DFT results

Task: estimate the r2SCAN+SOC result for Ag6Ga in No. 12.
Answer: average DOS within approximately ±0.2 eV of the Fermi level 0.269 states/eV per atom